Compound, Symmetry, System, Method, Remark, E_surf [J m-2], expt.
orthorhombic RuSeTe(100), Pmn2_1, d_slab = 7.9 Å, PBE, -, 1.03, -
delta-TiH2(111), -, d_slab = 10.2 Å, PBEsol, doubtful: it includes the strain energy of another functional's geometry, 1.61, -
monoclinic Cd2P3I(001), C2/c, d_slab = 3.7 Å, PET-OMAD-S+D3(BJ) (machine-learned potential), doubtful, 0.65, -
tetragonal Mo3Ta3N4(110), P4mm, d_slab = 8.6 Å, r2SCAN, doubtful: it includes the strain energy of another functional's geometry, 2.36, -
orthorhombic Al2VSc(110), Pmmm, d_slab = 4.6 Å, RPBE, doubtful: it includes the strain energy of another functional's geometry, 1.20, -
sylvite (KCl), -, "(110) face, d_slab = 6.6 Å", PBEsol, -, 0.28, KCl (Fm-3m): surface energy 0.11 J/m² (298 K)
CsTlClI, P4mm, "(110) surface, 3.5 Å film", PBE, -, 0.09, -
YPbPS, P4/mmm, "(110) surface, 8.7 Å film", rev-vdW-DF2, doubtful: it includes the strain energy of another functional's geometry, 0.66, -
orthorhombic Ta3CN2(010), Amm2, d_slab = 4.6 Å, SevenNet-l3i5 (machine-learned potential), -, 2.53, -
AlB2-type HfB2(11-20), -, d_slab = 6.3 Å, PBEsol, -, 3.95, -
orthorhombic ordered Ta0.5Nb0.5P(100), Imm2, d_slab = 10.0 Å, PBE, -, 2.43, -
clausthalite (PbSe), -, "(001) face, d_slab = 15.2 Å", PET-MAD-S 1.6 (machine-learned potential), -, 0.26, -
rhombohedral CuAgLi4Sb2(11-20), R3m, d_slab = 9.2 Å, vdW-DF-C09, doubtful: it includes the strain energy of another functional's geometry, 0.77, -
PdNiSi2, Pmn21, "(100) surface, 6.8 Å film", r2SCAN, doubtful: it includes the strain energy of another functional's geometry, 1.61, -
FeSi-type RuSi(001), -, d_slab = 7.1 Å, r2SCAN, doubtful: it includes the strain energy of another functional's geometry, 2.32, -
BaYbPBr, R3m, "(11-20) surface, 4.4 Å film", PBE, -, 0.48, -